DFT results

compound & system & method & remark & electric quadrupole interaction constant C_Q(⁶⁷Zn) [MHz] & η (EFG) \\
\hline
a-InGaZnO₄ at a low density of 4.75 g/cm³ & Zn atom (bonded to 4 O; 3.67 Å from the defect) at interstitial H (charge +1; as a hydroxyl; nearest metals In at 2.6 Å, In at 2.6 Å, Zn at 3.7 Å, Zn at 3.7 Å and Zn at 3.8 Å) & r2SCAN & such values missed their lab check; a learned potential made the glass & -16.2 & 0.30 \\